C16H16O7 in Fdd2 / r2SCAN+SOC / r2SCAN gap with the coupling: 4.81 eV